Simulation summary

Crystal; Space group; Case; Theory; Remark; Net moment [μB/atom]; measured
Hf5CrRu10B4; No. 83; -; PBE; -; 0.00; -
Mo9PtCoCu; No. 99; -; PW91; -; 0.04; -
eta-diiron carbide; -; -; WC; -; 1.01; Fe2C (ε): saturation moment per atom = 1.15 μB
TiTaCo6; No. 123; -; PBEsol; -; 0.54; -
TiNb3Co4; No. 123; (001) biaxial strain, ε = +2%; PBEsol; -; 0.61; -
La5CoSb3; P63/mcm; -; PBE; -; 0.00; -
Mn4CrO8; No. 12; -; PBE+U; -; 1.39; -
KTiH3; No. 221; at the lattice parameters of KVH3; r2SCAN; -; 0.00; -
rock-salt neodymium monosulfide; -; -; PBEsol+U; -; 1.62; -
CuWN2; No. 194; -; PBEsol; doubtful; 0.15; -
VSnSe4; No. 10; at the lattice parameters of VSnS4; LDA; -; 0.04; -
CrBr2; C2/m; at 3 GPa; LDA; "not the ground state; doubtful: it relaxed to a cell whose proportions differ from the given one's by over 8%"; 1.33; -
ZnNiO2; No. 12; -; PBE; not the ground state; 0.00; -
LaNiCoGe2; I-4m2; -; PBEsol; -; 0.25; -
Co3Cu; No. 123; -; PBEsol; -; 1.17; -
CoNi3Cu2Sn2; Pm; +1.6% biaxial strain in the (010) plane; PBEsol; -; 0.06; -
RbFeInF6; No. 74; -; PBE+U; -; 0.00; -
Sr2FeSnO6; No. 123; -; r2SCAN; -; 0.39; -
CdMnTe2; No. 164; -; PBE; not the ground state; 1.22; -
PbFe2HfO6; R32; on the lattice of BaFe2HfO6; PBEsol; doubtful; 0.61; -
YFeO3; P63/mmc; +4.5% biaxial strain in the (0001) plane; PBEsol; not the ground state; 0.81; -
Co2P (dicobalt phosphide); No. 225; at the lattice parameters of Rh2P; PBE; -; 0.00; -
CrMnTe2; No. 164; at the lattice parameters of CrFeTe2; PBE; -; 1.43; -
RbCuMnN2; No. 115; -; vdW-DF-cx; -; 0.58; -